{"compound": "Al3Th", "space_group": "P63/mmc", "method": "MACE-MPA-0 (machine-learned potential)", "Voigt–Reuss–Hill shear modulus [GPa]": 42.35, "modulus of elasticity (Hill average) [GPa]": 111.1, "c11 [GPa]": 135.5, "c12 [GPa]": 75.74, "c13 [GPa]": 75.40, "c33 [GPa]": 163.9}
{"compound": "NbTaV2O8", "space_group": "C222", "method": "SevenNet-l3i5 (machine-learned potential)", "Voigt–Reuss–Hill shear modulus [GPa]": 40.89, "modulus of elasticity (Hill average) [GPa]": 111.9, "highest phonon frequency at q = 0 for the cell used in the calculation [cm^-1]": 817.1, "formation energy referenced to the I-4m2 phases of VNbO4 and VTaO4 [meV atom⁻¹]": -0.296, "Poisson's ratio (Hill)": 0.368, "longitudinal sound speed in the polycrystalline material [km/s]": 6.004}
{"compound": "Ba2HfZrO6", "space_group": "P4/mmm", "method": "PW91", "Voigt–Reuss–Hill shear modulus [GPa]": 98.41, "modulus of elasticity (Hill average) [GPa]": 243.4, "c11 [GPa]": 277.1, "c12 [GPa]": 99.77, "c13 [GPa]": 80.29, "c33 [GPa]": 310.3}
{"compound": "Sn3Si5", "space_group": "Pm", "method": "GFN1-xTB (tight binding)", "Voigt–Reuss–Hill shear modulus [GPa]": 27.89, "modulus of elasticity (Hill average) [GPa]": 74.32}
{"compound": "Hg4Zn4SeS3Te4", "space_group": "Pm", "method": "Stillinger-Weber (force field)", "Voigt–Reuss–Hill shear modulus [GPa]": 19.31, "modulus of elasticity (Hill average) [GPa]": 52.95, "highest phonon frequency at q = 0 for the cell used in the calculation [cm^-1]": 416.9, "formation energy referenced to the R3m phases of HgZnSTe and HgZnSeTe [meV atom⁻¹]": 2.064}
{"compound": "Al2AgCuS2Se2", "space_group": "P1", "method": "PET-OMAD-S+D3(BJ) (machine-learned potential)", "Voigt–Reuss–Hill shear modulus [GPa]": 21.86, "modulus of elasticity (Hill average) [GPa]": 59.78, "highest phonon frequency at q = 0 for the cell used in the calculation [cm^-1]": 445.9, "formation energy referenced to the Cc phases of CuAlSSe and AgAlSSe [meV atom⁻¹]": 8.864}
{"compound": "NbNaSeS", "space_group": "P-6m2", "method": "DFT-LDA", "Voigt–Reuss–Hill shear modulus [GPa]": 51.65, "modulus of elasticity (Hill average) [GPa]": 128.0, "c11 [GPa]": 167.4, "c12 [GPa]": 49.26, "c13 [GPa]": 42.38}
{"compound": "HgZnTe2", "space_group": "P-4m2", "method": "Stillinger-Weber (force field)", "Voigt–Reuss–Hill shear modulus [GPa]": 16.64, "modulus of elasticity (Hill average) [GPa]": 44.67, "formation energy referenced to the F-43m phases of HgTe and ZnTe [meV atom⁻¹]": 8.040, "Poisson's ratio (Hill)": 0.342, "longitudinal sound speed in the polycrystalline material [km/s]": 3.147, "transverse acoustic velocity vT in polycrystalline form [km/s]": 1.542}
{"compound": "Nb4AsP3", "space_group": "C2", "method": "PET-MAD-S 1.6 (machine-learned potential)", "Voigt–Reuss–Hill shear modulus [GPa]": 96.44, "modulus of elasticity (Hill average) [GPa]": 242.7}
{"compound": "Sn2Pb2Te3Se", "space_group": "I4/mmm", "method": "PET-OMat-S (machine-learned potential)", "Voigt–Reuss–Hill shear modulus [GPa]": 19.59, "modulus of elasticity (Hill average) [GPa]": 50.61, "highest phonon frequency at q = 0 for the cell used in the calculation [cm^-1]": 115.8, "Poisson's ratio (Hill)": 0.292, "longitudinal sound speed in the polycrystalline material [km/s]": 3.088, "transverse acoustic velocity vT in polycrystalline form [km/s]": 1.674}
{"compound": "FeCrOs2Sb6As2", "space_group": "Cm", "method": "PET-OMat-S (machine-learned potential)", "Voigt–Reuss–Hill shear modulus [GPa]": 68.57, "modulus of elasticity (Hill average) [GPa]": 169.9, "highest phonon frequency at q = 0 for the cell used in the calculation [cm^-1]": 305.7, "formation energy referenced to the Pm phases of OsFeSb3As and OsCrSb3As [meV atom⁻¹]": -6.483}
{"compound": "AlScGa2O6", "space_group": "P1", "method": "MACE-MPA-0 (machine-learned potential)", "Voigt–Reuss–Hill shear modulus [GPa]": 58.95, "modulus of elasticity (Hill average) [GPa]": 155.4, "highest phonon frequency at q = 0 for the cell used in the calculation [cm^-1]": 720.8, "formation energy referenced to the Cm phases of GaAlO3 and GaScO3 [meV atom⁻¹]": 6.482, "Poisson's ratio (Hill)": 0.318, "longitudinal sound speed in the polycrystalline material [km/s]": 6.949}
{"compound": "Cd2La3Ca3", "space_group": "R-3m", "method": "SevenNet-l3i5 (machine-learned potential)", "Voigt–Reuss–Hill shear modulus [GPa]": 11.19, "modulus of elasticity (Hill average) [GPa]": 29.04, "c11 [GPa]": 43.34, "c12 [GPa]": 17.54, "c13 [GPa]": 12.86, "c33 [GPa]": 41.97}
{"compound": "GaAlSb2", "space_group": "Cm", "observed": "Al0.5Ga0.5Sb (alloy, F-43m): Knoop hardness = 335 kgf/mm² (polycrystal)", "method": "MACE-MPA-0 (machine-learned potential)", "Voigt–Reuss–Hill shear modulus [GPa]": 25.60, "modulus of elasticity (Hill average) [GPa]": 65.87, "Poisson's ratio (Hill)": 0.287, "Vickers hardness (empirical model) [GPa]": 3.866}
{"compound": "NiCo4La", "space_group": "Cmmm", "method": "MACE-MPA-0 (machine-learned potential)", "Voigt–Reuss–Hill shear modulus [GPa]": 45.39, "modulus of elasticity (Hill average) [GPa]": 121.6, "highest phonon frequency at q = 0 for the cell used in the calculation [cm^-1]": 253.5, "Poisson's ratio (Hill)": 0.340, "longitudinal sound speed in the polycrystalline material [km/s]": 4.766, "transverse acoustic velocity vT in polycrystalline form [km/s]": 2.349}
{"compound": "CdLi", "space_group": "P4/mmm", "method": "MACE-MPA-0 (machine-learned potential)", "remark": "doubtful", "Voigt–Reuss–Hill shear modulus [GPa]": 16.44, "modulus of elasticity (Hill average) [GPa]": 40.64, "Poisson's ratio (Hill)": 0.236}
{"compound": "Ga4P2AsSb", "space_group": "R3m", "method": "MACE-MPA-0 (machine-learned potential)", "Voigt–Reuss–Hill shear modulus [GPa]": 33.33, "modulus of elasticity (Hill average) [GPa]": 85.42, "c11 [GPa]": 111.2, "c12 [GPa]": 41.32, "c13 [GPa]": 38.32, "c33 [GPa]": 128.4}
{"compound": "In2AlSc3N6", "space_group": "C2/m", "method": "MACE-MPA-0 (machine-learned potential)", "Voigt–Reuss–Hill shear modulus [GPa]": 121.1, "modulus of elasticity (Hill average) [GPa]": 300.5}
{"compound": "GeSnSiN4", "space_group": "Pm", "method": "SevenNet-l3i5+D3(BJ) (machine-learned potential)", "Voigt–Reuss–Hill shear modulus [GPa]": 51.76, "modulus of elasticity (Hill average) [GPa]": 140.4, "highest phonon frequency at q = 0 for the cell used in the calculation [cm^-1]": 956.3, "formation energy referenced to the Pm phases of GeSi2N4 and GeSn2N4 [meV atom⁻¹]": 38.77}
{"compound": "EuBaO2", "space_group": "P4/mmm", "method": "MACE-MPA-0 (machine-learned potential)", "Voigt–Reuss–Hill shear modulus [GPa]": 45.54, "modulus of elasticity (Hill average) [GPa]": 113.4, "formation energy referenced to the Fm-3m phases of EuO and BaO [meV atom⁻¹]": 95.51, "Poisson's ratio (Hill)": 0.245, "longitudinal sound speed in the polycrystalline material [km/s]": 4.447, "transverse acoustic velocity vT in polycrystalline form [km/s]": 2.583}
{"compound": "SnSi5N8", "space_group": "Pm", "method": "PET-OMat-S (machine-learned potential)", "Voigt–Reuss–Hill shear modulus [GPa]": 87.97, "modulus of elasticity (Hill average) [GPa]": 226.2, "Poisson's ratio (Hill)": 0.285, "Vickers hardness (empirical model) [GPa]": 13.28}
{"compound": "Sn3Si", "space_group": "P-4m2", "method": "SevenNet-l3i5 (machine-learned potential)", "Voigt–Reuss–Hill shear modulus [GPa]": 15.43, "modulus of elasticity (Hill average) [GPa]": 41.30, "mixing enthalpy (reference states: Si and Sn, both in space group Fd-3m) [meV atom⁻¹]": 110.1}
{"compound": "SnZn2GeO6", "space_group": "R3", "method": "MACE-MPA-0 (machine-learned potential)", "Voigt–Reuss–Hill shear modulus [GPa]": 40.53, "modulus of elasticity (Hill average) [GPa]": 111.4, "highest phonon frequency at q = 0 for the cell used in the calculation [cm^-1]": 606.5, "Poisson's ratio (Hill)": 0.375, "longitudinal sound speed in the polycrystalline material [km/s]": 5.696, "transverse acoustic velocity vT in polycrystalline form [km/s]": 2.549}
{"compound": "Pt2Mn3Mo3", "space_group": "P-6m2", "method": "MACE-MPA-0 (machine-learned potential)", "Voigt–Reuss–Hill shear modulus [GPa]": 74.79, "modulus of elasticity (Hill average) [GPa]": 195.5, "c11 [GPa]": 281.2, "c12 [GPa]": 141.3, "c13 [GPa]": 97.46, "c33 [GPa]": 288.6}